DFT results

At the DFT (r2SCAN) level, MgGa3 (I4/mmm) shows an E_f of -0.03 eV per atom.
At the DFT (r2SCAN) level, AsC₂Y₄ (#63) shows a mean Bader effective charge QB of Y of 1.67 e, a mean Bader effective charge QB of C of -2.31 e and a mean Bader effective charge QB of As of -1.96 e.
According to DFT (r2SCAN), YCo12B6 (R-3m) has a second-order elastic constant C11 of 363 GPa, a second-order elastic constant C12 of 158 GPa, a second-order elastic constant C13 of 125 GPa, a second-order elastic constant C33 of 390 GPa, a second-order elastic constant C44 of 131 GPa and a second-order elastic constant C14 of -22.7 GPa.
At the DFT (r2SCAN) level, Ti5Co7 (P-3m1) (remark: metallic, and in good metals electrons carry most of the heat) shows a ratio of bulk modulus to shear modulus of 3.25, a longitudinal acoustic velocity of 5.72 km/s, a transverse elastic wave velocity vt of 2.67 km/s, a Debye sound velocity vD of 3.01 km/s, a T_Debye of 382 K and a minimum lattice contribution to the thermal conductivity of 1.1 W/m·K.
According to DFT (r2SCAN), AgSr₃ (#63) has a total magnetic moment per atom of 0.04 μB per atom.
At the r2SCAN+U level, lithium cobalt silicate (#33) shows a band-gap shift per unit pressure of 0.0 meV/GPa, a calculated band-gap deformation potential dE_g/d ln V of 0.00 eV, a calculated dE_g^dir/d ln V of -0.16 eV, a logarithmic volume derivative of the magnetic moment of 0.04 and a K of 96.5 GPa.
At the r2SCAN+rVV10 level, CdC12N2H10Br2 (P-1) shows an E_f of -0.11 eV per atom.
At the DFT (r2SCAN) level, Cu₆GeZn₂ (#2) shows an unscreened plasma frequency of 7.22 eV, a root-mean-square Fermi velocity of 9.90 ×10⁵ m/s, an interconnect figure of merit ρλ of 9.85 ×10⁻¹⁶ Ω m², a minimum unscreened plasma frequency of 7.03 eV, a highest plasma frequency ωp in any direction of 7.42 eV and a ρλ along the most favorable axis of 9.12 ×10⁻¹⁶ Ω m².
According to DFT (r2SCAN), B₆CrSc₂ (#55) has a mean Bader effective charge QB of Sc of 1.64 e, a mean Bader effective charge QB of Cr of 0.88 e and a mean Bader effective charge QB of B of -0.69 e.
At the hybrid DFT (HSE06) level, Na₂PuS₃ (#12) shows a calculated smallest valence-to-conduction band separation at the same k-point of 1.72 eV.
At the DFT (r2SCAN) level, AlNi₂Sc₂ (#15) shows a Sc 3d orbital occupancy per atom of 1.8, a scandium 3d band centre (filled states only, Fermi level at zero) of -2.00 eV, a Ni 3d orbital occupancy per atom of 8.9, a nickel 3d band centre (filled states only, Fermi level at zero) of -2.22 eV, an Al 3p orbital occupancy per atom of 2.7 and an aluminum 3p band centre (filled states only, Fermi level at zero) of -2.75 eV.
According to DFT (r2SCAN), PdPt₅V₂ (#55) has a total magnetic moment per atom of 0.34 μB per atom.
According to DFT (r2SCAN), AlIrMg₂ (#194) has a product of resistivity and electron mean free path along the least favourable axis of 13.2 ×10⁻¹⁶ Ω m².
At the r2SCAN with spin–orbit coupling level, Cr₂MnSe₄ (#227) shows an orbital moment of Mn for a-axis magnetisation of 0.008 μ_B, an orbital moment of Cr for a-axis magnetisation of -0.004 μ_B and an orbital moment of Se for a-axis magnetisation of 0.003 μ_B.
According to DFT (r2SCAN), IrPt (P4/nmm) has an ε2 at 0.5 eV excluding the intraband (Drude) term of 210, an ε2 at 0.75 eV excluding the intraband (Drude) term of 123, an ε2 at 1 eV excluding the intraband (Drude) term of 91, an ε2 at 1.25 eV excluding the intraband (Drude) term of 65, an ε2 at 1.5 eV excluding the intraband (Drude) term of 42 and an ε2 at 2 eV excluding the intraband (Drude) term of 27.
According to DFT (r2SCAN), AgBa₂La (#99) (remark: With all its spins parallel, the crystal lies 10 meV per spin above this order in r2SCAN, which is far more than in the model. So its spins don't follow the model, and none of these values can be relied on) has a paramagnetic Curie–Weiss temperature of 342 K.